Crystal & Space group & Case & Method & Remark & Reorganisation energy λ for q = +5, starting at the q = +4 equilibrium geometry [eV] & Huang–Rhys factor for lattice relaxation after the charge-state change +4 → +5, evaluated in charge state +5 & ħω_eff, charge state q = +5, along the +5/+4 configuration coordinate [meV] & Reorganisation energy λ for q = +4, starting at the q = +5 equilibrium geometry [eV] & Huang–Rhys factor for lattice relaxation after the charge-state change +5 → +4, evaluated in charge state +4 & ħω_eff, charge state q = +4, along the +5/+4 configuration coordinate [meV] \\
\hline
monoclinic HfO$_2$ & #14 & nitrogen on the oxygen site (NO), 3-coordinate O site, mean O–Hf bond length 2.08 Å, spin-only moments 0 μB (charge +5) and 1 μB (charge +4) & r²SCAN & it has rearranged away from the named sites; a lower electronic state was found; an unsure charge correction; one charge would lose its carrier to a band; such values missed their lab check & 1.00 & 26 & 32 & 1.29 & 31 & 36 \\